Simulation summary

r2SCAN predicts that the Mg interstitial in copper manganese arsenide [Pnma] (remark: may include the filling of a band, with the framework broken) has a binding energy E_b of one inserted Mg atom of -1.85 eV.